Simulation summary

HSE06 on r²SCAN+rVV10 geometries run on antipolar orthorhombic (Pbca) Hf0.5Zr0.5O2 with S on 3.12% of the anion sites, σ = 0, single SQS configuration, Hf16Zr16O62S2 (remark: not checked against measurements) finished: theoretical band gap (counting any defect levels) = 4.57 eV